Computed values

DFT (LDA) gives NbRh (P4/mmm) a density of states within about 0.2 eV of the Fermi level of 0.810 states/eV per atom, a mean Fermi velocity of 6.162 10⁵ m/s, a Drude plasma energy (mean over directions) of 7.744 eV, a Drude plasma energy (in the basal plane) of 7.689 eV, a Drude plasma energy (along c) of 7.852 eV and a resistivity times mean free path, ρλ (mean over directions) of 5.615 10⁻¹⁶ Ω m².

DFT-PBEsol predicts that Fe4Co (I4/mmm) has a density of states within about 0.2 eV of the Fermi level of 1.205 states/eV per atom, a spin polarisation near the Fermi level of -34.30 % and a largest spin moment on one atom of 2.437 μB.